{"formula": "atomic I adsorbed on Al-terminated θ-CuAl2(001) precovered with 6.8 I per nm²", "case": "1.46 nm² cell", "xc": "r2SCAN+rVV10//rev-vdW-DF2", "remark": "the same calculation in rev-vdW-DF2 missed its lab check on clean surfaces; the surface itself rearranges", "E_ads (negative if bound) [eV]": -1.51, "change in adsorption energy relative to the clean surface (positive = weaker binding) [eV]": 1.47}